BaEuAg2Cu2Ge4 (C222) by r2SCAN → magnetization M 0.7 μ_B/atom
monoclinic C8H32B6CrO2 (P21/c, #14), at a pressure of 3 GPa by TASK (remark: not the ground state; doubtful: the run may have ended in a false, metastable or unconverged electronic or spin state) → effective mass of electrons 6.87 m₀
Cs2RbVOF5 (I4mm) by PBEsol → maximum spin magnetic moment on a single atom 0.702 Bohr magnetons
orthorhombic ReTaTe4 (Pmmn, #59) by r2SCAN+rVV10 → volume per atom 26 A^3/atom
hcp Ni (P63/mmc), -3% biaxial strain in the (10-10) plane, other dimensions held by MEAM (force field) → strain energy 29.93 meV atom⁻¹, average in-plane stress (σ_xx + σ_yy)/2 (tensile > 0) -15.81 GPa
Ni3SbI3 (Pm), on the lattice of Zn3SbI3 by HSE06 (remark: doubtful) → maximum spin magnetic moment on a single atom 1.439 Bohr magnetons
ScCl3 (P21/c), at 8 GPa by DD-r2SCANH → calculated E_g^dir 4.779 eV
tetragonal CuHf4Mn (P4/mmm, #123) by optB86b-vdW → density of electronic states g(E) within roughly 0.2 eV on either side of the Fermi level 1.303 states/eV per atom, spin polarisation near the Fermi level -8.42 %, maximum spin magnetic moment on a single atom 0.139 Bohr magnetons
triclinic C6H10Cl4N4Ni (P-1, #2) by optB88-vdW → calculated E_g^dir 0.961 eV
rhombohedral In6O (R-3m, #166) by r2SCAN (remark: without LO-TO splitting) → maximum zone-center phonon frequency (no LO-TO splitting) 513 cm^-1
orthorhombic FeGe4NiY2 (Amm2, #38) by PBEsol (remark: without LO-TO splitting) → maximum zone-center phonon frequency (no LO-TO splitting) 336 cm^-1
monoclinic Al3As2BP2 (Pm, #6) by GFN1-xTB (tight binding) (remark: without LO-TO splitting) → maximum zone-center phonon frequency (no LO-TO splitting) 561 cm^-1